## monoclinic As1 S1 Y3 (No. 11)
PBEsol results
electronic density of states near the Fermi level (within about 0.2 eV): 0.715 states/eV per atom

## hexagonal Hf3 Pt1 Sb2 Zr3 (No. 189), (0001) in-plane biaxial strain of +2%, no out-of-plane cell relaxation
optB88-vdW results
electronic density of states near the Fermi level (within about 0.2 eV): 0.629 states/eV per atom

## tetragonal Ge2 Ir1 La1 Mg1 (No. 119)
r2SCAN results
electronic density of states near the Fermi level (within about 0.2 eV): 0.429 states/eV per atom

## face-centered cubic Ti
r2SCAN results
electronic density of states near the Fermi level (within about 0.2 eV): 1.565 states/eV per atom
average electron speed at the Fermi level: 3.471 10⁵ m/s
Voigt–Reuss–Hill shear modulus: 39.90 GPa
E_VRH: 106.9 GPa
C11: 136.5 GPa
C12: 98.46 GPa
measured: Ti (P63/mmc): Young's modulus = 103 GPa; Ti (alpha, hcp, P63/mmc): shear modulus = 44 GPa (commercially pure)

## tetragonal Al1 Rh2 Ti1 (No. 123)
PBEsol results
electronic density of states near the Fermi level (within about 0.2 eV): 0.750 states/eV per atom
average electron speed at the Fermi level: 3.060 10⁵ m/s

## A15 Mo3Si (No. 223)
LDA results
remark: doubtful
electronic density of states near the Fermi level (within about 0.2 eV): 0.503 states/eV per atom

## orthorhombic Ga1 Ge1 Zn2 (No. 51)
HSE06 results
electronic density of states near the Fermi level (within about 0.2 eV): 0.314 states/eV per atom

## rhombohedral Ga1 Ge3 Ni4 (No. 146)
PBEsol results
electronic density of states near the Fermi level (within about 0.2 eV): 0.490 states/eV per atom

## Ga4PAsSb2 (Cm)
LDA results
remark: doubtful: the k-mesh, or the interpolation on it, may be too coarse
electronic density of states near the Fermi level (within about 0.2 eV): 0.034 states/eV per atom

## monoclinic C3 Lu2 Mo2 (No. 12), -1.5% isotropic strain within the (001) plane
PBEsol+SOC results
electronic density of states near the Fermi level (within about 0.2 eV): 0.304 states/eV per atom

## rhombohedral Ag1 Au2 In2 Sn1 (No. 160)
PBEsol results
electronic density of states near the Fermi level (within about 0.2 eV): 0.354 states/eV per atom

## hexagonal Ge1 Se1 (No. 194), (10-10) in-plane biaxial strain of +2.4%, no out-of-plane cell relaxation
optB88-vdW results
electronic density of states near the Fermi level (within about 0.2 eV): 0.158 states/eV per atom
average electron speed at the Fermi level: 3.911 10⁵ m/s

## cubic Be5 Fe1 (No. 216), +3% strain along the [001] axis, no transverse cell relaxation
optB88-vdW+SOC results
electronic density of states near the Fermi level (within about 0.2 eV): 0.547 states/eV per atom
maximum spin magnetic moment on a single atom: 1.293 μ_B
magnitude of the largest atomic orbital magnetic moment: 0.112 μ_B

## Mn2FeCoC4 (I-4), -2.4% uniaxial strain along [001]
SOGGA results
electronic density of states near the Fermi level (within about 0.2 eV): 0.446 states/eV per atom
spin polarization around the Fermi energy: -87.04 %
maximum spin magnetic moment on a single atom: 0.699 μ_B

## orthorhombic Mo1 Ni3 (No. 59), (010) in-plane biaxial strain of +2.4%, no out-of-plane cell relaxation
HSE06 results
electronic density of states near the Fermi level (within about 0.2 eV): 0.450 states/eV per atom
elastic strain energy: 22.57 meV per atom
mean biaxial stress (tension positive): 12.34 GPa

## tetragonal Au3 In4 Sn1 (No. 99)
r2SCAN results
remark: doubtful
electronic density of states near the Fermi level (within about 0.2 eV): 0.358 states/eV per atom

## AgPt7 (R-3m), on the lattice of AgCu7
PBEsol results
electronic density of states near the Fermi level (within about 0.2 eV): 1.127 states/eV per atom

## tetragonal Al5 Pt2 Ti1 (No. 139)
PBEsol results
electronic density of states near the Fermi level (within about 0.2 eV): 0.307 states/eV per atom

## tetragonal Co6 Mo1 Ta1 (No. 107)
PBEsol results
electronic density of states near the Fermi level (within about 0.2 eV): 1.101 states/eV per atom

## trigonal Ga1 S1 Te1 Tl1 (No. 156), (0001) in-plane biaxial strain of +3%, no out-of-plane cell relaxation
vdW-DF-C09 results
electronic density of states near the Fermi level (within about 0.2 eV): 0.101 states/eV per atom
elastic strain energy: 10.65 meV per atom
mean biaxial stress (tension positive): 1.921 GPa

## NiAl4 (I4/m), -2.4% biaxial strain in the (001) plane
HSE06 results
electronic density of states near the Fermi level (within about 0.2 eV): 0.329 states/eV per atom
elastic strain energy: 12.07 meV per atom
mean biaxial stress (tension positive): -6.045 GPa

## trigonal Au1 Ga3 Sc2 (No. 156), shear strain of +3.6% between the [0001] and [11-20] directions
PBEsol results
electronic density of states near the Fermi level (within about 0.2 eV): 0.289 states/eV per atom
elastic strain energy: 4.928 meV per atom
shear component of the stress tensor: 2.430 GPa

## monoclinic S3 Si1 (No. 11), at 1.5 GPa
rev-vdW-DF2 results
electronic density of states near the Fermi level (within about 0.2 eV): 0.312 states/eV per atom

## tetragonal Ba6 Cu1 Mg1 (No. 139)
vdW-DF-cx results
electronic density of states near the Fermi level (within about 0.2 eV): 1.278 states/eV per atom